{"formula": "diamond cubic Si", "case": "Li at an interstitial site next to a Si vacancy (Li_{i}–V_{Si}), charge +1, spin 1, about Cs symmetry, nucleus: Si with 4 Si at 2.35 to 2.36 Å, 3.66 Å from the atom with the most spin, mean of 2 alike", "xc": "HSE", "remark": "the isotropic part lacks core polarization", "²⁹Si isotropic hyperfine coupling constant [MHz]": -9.09, "b(²⁹Si) (A∥ = a + 2b) [MHz]": -2.45}
{"formula": "4H-CSi", "sg": "P63mc", "case": "C self-interstitial next to an As atom occupying a Si lattice site (C_{i}–As_{Si}), 4H polytype, charge 0, spin 1/2, on the hexagonal site of Si, about Cs symmetry, nucleus: Si with 5 C at 1.91 to 2.10 Å, 1.98 Å from the atom with the most spin", "xc": "HSE", "remark": "the isotropic part lacks core polarization", "²⁹Si isotropic hyperfine coupling constant [MHz]": 13.5, "b(²⁹Si) (A∥ = a + 2b) [MHz]": 0.50}